First-principles data

Crystal, Space group, Case, Method, Remark, Result
wurtzite AlN, "P6_3mc, No. 186", "W_Al defect, charge -1, spin 2, about Cs symmetry, nucleus: N with 3 Al at 1.83 to 1.86 Å and 1 W at 2.16 Å, 2.16 Å from the atom with the most spin, mean of 2 alike", PBEsol on HSE06 geometries, sensitive to the k-mesh, isotropic part of the nitrogen-14 hyperfine tensor 2.92 MHz; axial part b of the ¹⁴N hyperfine interaction (A∥ = a_iso + 2b) -0.44 MHz; local spin population from Voronoi analysis 0.172 electrons
h-BN, -, "B_N–Mg_B complex, at the measured lattice, charge 0, spin 1/2, about C1 symmetry, nucleus: N with 3 B at 1.45 Å, 3.09 Å from the atom with the most spin", r²SCAN on HSE06 geometries, in a test radical the isotropic part was over 25% off the all-electron value, isotropic part of the nitrogen-14 hyperfine tensor 4.68 MHz; axial part b of the ¹⁴N hyperfine interaction (A∥ = a_iso + 2b) 1.23 MHz
wurtzite GaN, P63mc, "Pt on Ga's site, charge -1, spin 1, about C3v symmetry, nucleus: N with 4 Ga at 1.93 to 1.96 Å, 4.96 Å from the atom with the most spin, mean of 6 alike", r²SCAN on HSE06 geometries, in a test radical the isotropic part was over 25% off the all-electron value, isotropic part of the nitrogen-14 hyperfine tensor 2.36 MHz; axial part b of the ¹⁴N hyperfine interaction (A∥ = a_iso + 2b) 0.30 MHz